Simulation summary

formula	space group	system	functional	refractive index at 278 nm (for photon energies below the direct gap)	double refraction at 278 nm (if that is longer than the direct-gap wavelength)
sodium tungstate (Na2WO4)	C2/c	gap: HSE06, wavelength: 278, thickness: 500	r2SCAN+rVV10 with independent particles and HSE06's gap, at 278 nm	2.18	0.153